Simulation summary

Within hybrid DFT (HSE06), Gd2Li2In intermetallic in P4/mbm is found to have a near-Fermi-level density of states (DOS, window half-width ≈ 0.2 eV) of 0.458 states/eV per atom, a spin polarization near the Fermi level of -22.76 % and a largest single-site spin moment (m_max) of 7.530 μB.

Within hybrid DFT (HSE06), Mg3CdHf4Co6 intermetallic in Pm is found to have a near-Fermi-level density of states (DOS, window half-width ≈ 0.4 eV) of 0.554 states/eV per atom.

Within DFT (r2SCAN), Co5Ni3 in Cmmm (+1.5% uniaxial strain along [100]) is found to have a near-Fermi-level density of states (DOS, window half-width ≈ 0.2 eV) of 0.857 states/eV per atom, a spin polarization near the Fermi level of -69.85 %, a largest single-site spin moment (m_max) of 1.938 μB, an energy relative to the unstrained structure of 0.392 meV atom⁻¹ and a uniaxial stress σ (positive in tension) of 1.048 GPa.

Within PET-OMAD-S (machine-learned potential), zirconium vanadium silicide (Zr2VSi2) in P4/mbm is found to have an elastic stiffness coefficient c44 of 114.9 GPa, a VRH Poisson's ratio of 0.265, a longitudinal wave speed c_L in a polycrystal of 6.564 km s⁻¹, an isotropic aggregate V_S of 3.710 km s⁻¹ and a Debye temperature (elastic) of 482.1 K.